First-principles data

Compound; System; Functional; Remark; Core-level P 2p binding-energy shift (relative to the perfect crystal) [eV]
GaP; v_P–v_Ga complex, charge 0, atom: P with 3 Ga at 2.31 to 2.33 Å, 2.1 Å from the defect; PBEsol ΔSCF on r2SCAN geometries; "such values missed their lab check, which had only other elements; one k-point can split like atoms by about 0.3 eV"; -0.83